Calculated properties

Q: What does DFT-r2SCAN give for Rh2V3Ta3 (space group No. 155) (remark: doubtful: the average over energy may be far from the value at the Fermi level itself, and can even change the other way)?
A: The electronic density of states near the Fermi level (within about 0.4 eV) is 0.798 states/eV per atom.

Task: estimate the r²SCAN+D3(BJ) result for the Hg2MgSe3(100) surface (space group No. 44) (slab thickness = 10.8 Å).
Answer: conduction band minimum below the vacuum level 4.51 eV

Q: What does PBEsol+SOC give for Y3Co2Zn (space group P4/mmm)?
A: The magnetic moment per atom is 0.10 Bohr magnetons per atom.

Q: What does v2-sregTM give for the BiAu4Pd4(100) surface (space group No. 139) (slab thickness = 8.7 Å)?
A: The WF is 4.72 eV.

Task: estimate the r²SCAN+SOC result for an Ag dopant on an Al site (AgAl) (next to 8 Al and 4 Ti) in r-Al2Ti (1 out of 16).
Answer: electronic density of states near the Fermi level (within about 0.4 eV) 0.432 states/eV per atom

Task: estimate the DFT-PBEsol result for Co4SrO8 (space group No. 166).
Answer: electronic density of states near the Fermi level (within about 0.4 eV) 0.748 states/eV per atom, spin polarization P close to the Fermi level -47.56 % and maximum local spin moment 0.410 μ_B

Q: What does DFT-PBEsol give for the ZnCaBaAs2(110) surface (space group No. 36) (slab thickness = 8.4 Å)?
A: The surface energy is 0.89 J/m^2.

Task: estimate the DFT-PBEsol result for a neutral native N interstitial (N_i) in GaIn6ScN8 (space group No. 12) (cell size N_atoms = 32).
Answer: computed occupied-unoccupied gap 0.000 eV

Q: What does r²SCAN+SOC give for CdSn3Se4 (space group P4/mmm) (remark: doubtful: it includes the strain energy of another functional's geometry)?
A: The enthalpy of formation is -0.45 eV/atom.

Q: What does r²SCAN+D4 give for the AlBiO3(001) surface (space group No. 54) (slab thickness = 4.9 Å)?
A: The ionization potential (IP) is 5.06 eV.

Q: What does PET-MAD-S 1.6+D3(BJ) (machine-learned potential) give for Fr2KYBr6 (space group Fm-3m)?
A: The mean atomic volume is 40.5 Å^3/atom.

Q: What does DFT-r2SCAN give for Mo2RhCo (space group Pmmm)?
A: The electronic density of states near the Fermi level (within about 0.4 eV) is 0.681 states/eV per atom, the G_VRH is 131.4 GPa, the isotropic Young's modulus in the Voigt–Reuss–Hill (VRH) scheme is 341.2 GPa, the Poisson's ratio (Hill) is 0.298, the speed of sound (longitudinal, polycrystalline) is 6.514 km/s and the isotropic aggregate V_S is 3.493 km/s.